Simulation summary

ωB97M-V//ωB97X-D3(BJ) gives the gas-phase dissociation ZnMe(NEtMe) → ZnMe + NEtMe (remark: not checked against measurements) a bond strength (BDE, 0 K) of 2.99 eV. CCSD(T)//ωB97X-D3(BJ) gives the gas-phase dissociation ScCl2(SMe) → ScCl2 + SMe (remark: not checked against measurements) a bond strength (BDE, 0 K) of 4.02 eV. PBE0-D3(BJ)//ωB97X-D3(BJ) gives the LaBr2 + NH2 dissociation channel of the isolated LaBr2(NH2) molecule (remark: not checked against measurements) a bond strength (BDE, 0 K) of 4.13 eV. CCSD(T)//ωB97X-D3(BJ) predicts that the vapor-phase elimination of atomic F from OsOF to give OsO (remark: not checked against measurements; some of this molecule's thresholds have a large triples correction; a ground state's spin is unsure; lacks the spin-orbit correction) has a bond strength (BDE, 0 K) of 5.56 eV. ωB97M-V//ωB97X-D3(BJ) gives the TaF4 + OH dissociation channel of the isolated TaF4(OH) molecule (remark: not checked against measurements) a bond strength (BDE, 0 K) of 4.97 eV. PBE0-D3(BJ)//ωB97X-D3(BJ) predicts that the gas-phase dissociation Cu(acac)(SMe2) → Cu(acac) + Me2S (acac: acetylacetonato) (remark: not checked against measurements) has a bond strength (BDE, 0 K) of 1.36 eV. ωB97M-V//ωB97X-D3(BJ) gives the vapor-phase elimination of atomic H from BH2(NH2) to give BH(NH2) (remark: not checked against measurements) a bond strength (BDE, 0 K) of 4.56 eV. r2SCAN-D4//ωB97X-D3(BJ) gives the vapor-phase elimination of atomic Cl from ReCl4 to give ReCl3 (remark: not checked against measurements) a bond strength (BDE, 0 K) of 3.46 eV. B2GP-PLYP-D3(BJ)//ωB97X-D3(BJ) gives the WCl3 + NH2 dissociation channel of the isolated WCl3(NH2) molecule (remark: not checked against measurements) a bond strength (BDE, 0 K) of 3.67 eV. ωB97M-V//ωB97X-D3(BJ) predicts that the GeH2 + PH3 dissociation channel of the isolated GeH2(PH3) molecule (remark: not checked against measurements) has a bond strength (BDE, 0 K) of 0.75 eV. PBE0-D3(BJ)//ωB97X-D3(BJ) gives the vapor-phase elimination of atomic Cl from ZrCl(OH)3 to give Zr(OH)3 (remark: not checked against measurements) a bond strength (BDE, 0 K) of 5.09 eV. PBE0-D3(BJ)//ωB97X-D3(BJ) gives the gas-phase dissociation Sn(NEtMe)2 → Sn(NEtMe) + NEtMe (remark: not checked against measurements) a bond strength (BDE, 0 K) of 2.42 eV.